Calculated properties

## LaAuSb2 (space group P4/nmm)
DFT (PBE) results
ΔH_f: -0.77 eV per atom

## cesium copper sulfide (CsCuS₆) (space group P1̄)
DFT (PBEsol) results
ΔH_f: -0.36 eV per atom

## alpha-aluminium oxide (space group R3̄c)
SCAN results
ΔH_f: -3.37 eV per atom
measured: formation enthalpy -1675.7 kJ/mol (corundum, single crystal, 298.15 K, combustion calorimetry)

## osmium(IV) oxide (space group P4₂/mnm)
DFT (r2SCAN) results
ΔH_f: -1.06 eV per atom
measured: formation enthalpy -70.4 kcal/mol (298 K)